Computed values

crystal	symmetry	case	functional	remark	result
RuIrLa4Ca4	#139	+1% biaxial strain in the (001) plane	r2SCAN meta-GGA	-	N(E) within ~0.2 eV of EF 0.769 states/eV per atom; strain-induced change in total energy 1.837 meV/atom; mean biaxial stress (tension positive) 0.806 GPa
B5PAsSb3	#160	-	HSE06 hybrid DFT	-	cell volume per atom 15.7 A^3/atom
AuRb2Br	#166	on the lattice of Rb2AuCl	GGA-PBEsol	-	softest optical mode frequency at q = 0 (negative if unstable) 54.04 cm-1; relative permittivity εr (electronic contribution, averaged over directions) 3.347; polarization-averaged long-wavelength refractive index 1.829; optical anisotropy Δn (ne − no) -0.040
Ca2Au2AsP	C2/m	-	GGA-PBEsol	-	ΔHf -0.91 eV atom⁻¹
MgO2	Pa-3	-	r²SCAN+D3(BJ)-ATM	-	cell volume per atom 9.3 A^3/atom
InP	#187	-	r2SCAN meta-GGA	-	N(E) within ~0.2 eV of EF 0.455 states/eV per atom; Fermi velocity averaged over the Fermi surface 8.620 10⁵ m/s; energy relative to zinc blende 481.6 meV/atom
ZrMoN2	Pmmn	-	GGA-PBEsol	-	softest optical mode frequency at q = 0 (negative if unstable) -189.0 cm-1
HgNaSbTe4	#82	-	GGA-PBEsol	without LO-TO splitting	top zone-centre optical mode 192 cm-1
RuSc2Ca	#123	-	PET-OMat-S (machine-learned potential)	-	ΔHf -0.26 eV atom⁻¹
Bi2InTl3Ba4As2	#8	-	DFT-LDA	doubtful: it includes the strain energy of another functional's geometry	excess enthalpy over a mechanical mixture of Cm Ba4Tl3InAs4 and Cm Ba4Tl3InBi4 14.88 meV/atom
Ag2YMg	#123	-	HSE06 hybrid DFT	-	N(E) within ~0.4 eV of EF 0.468 states/eV per atom; highest Gamma-point phonon wavenumber of the calculated cell 203.6 cm-1
Cu3BaO4	#65	+3% biaxial strain in the (010) plane	HSE06 hybrid DFT	doubtful	maximum local spin moment 0.647 Bohr magnetons